Simulation summary

crystal  symmetry  system  method  remark  result
PtSnS4  #12  +1.5% biaxial strain in the (001) plane  LDA  -  computed band gap E_g 0.48 eV
EuTe (europium telluride)  #225  +2% uniaxial strain along [111]  PBE  -  net spin moment 3.49 Bohr magnetons per atom
MoCrN2  #8  +1.2% biaxial strain in the (100) plane  SevenNet-l3i5 (machine-learned potential)  -  mean atomic volume 9.4 Å³ per atom
CuO (cupric oxide)  -  2D form  PBEsol  -  workfunction 4.99 eV
LaLiP2O7  #119  -  LDA  -  volumetric mass density 4.726 g cm⁻³; mean nearest-neighbour distance 1.783 Å; cell parameter a 3.330 Å; cell length c 20.27 Å; average distance from the P site to its 5 nearest neighbors 1.692 Å
Zr2As3NS12  Pm  -  PET-MAD-S 1.6 (machine-learned potential)  without LO-TO splitting  highest-frequency Γ mode without LO–TO splitting 679 cm^-1
BiTiPb2O6  #225  at 4 GPa  PBE  -  DOS within ~0.2 eV of E_F 0.205 states/eV per atom
Pt2Ir2GeSi3  #6  +2% biaxial strain in the (001) plane, other dimensions held  PBE  -  DOS within ~0.2 eV of E_F 0.160 states/eV per atom; strain energy E_s 15.10 meV atom⁻¹; average in-plane stress (tensile positive) 7.616 GPa